At the HSE03 level, a neutral silicon-on-gold antisite defect (Si_{Au}) (5-fold site) in Al4Au2YSi (P4/nmm) (32-atom supercell) shows a density of states within about 0.4 eV of the Fermi level of 0.253 states/eV per atom.
At the r2SCAN+D3(BJ)-ATM level, a silicon-for-arsenic substitution (Si_{As}) in ZnCuAs (Cmc2_1) (sublattice concentration 1/8) shows a density of states within about 0.4 eV of the Fermi level of 0.105 states/eV per atom.
At the PBEsol+SOC level, Co3Mo (I4/mmm) shows a density of states within about 0.4 eV of the Fermi level of 1.165 states/eV per atom, a largest spin moment on one atom of 0.996 μB and a largest orbital moment on one atom, in size of 0.052 μB.
According to HSE, Ta4Nb5W (Amm2) has a density of states within about 0.4 eV of the Fermi level of 1.051 states/eV per atom and an energy of mixing from Ta2W3 and Ta2Nb3 in the I4/mmm structure of 6.507 meV/atom.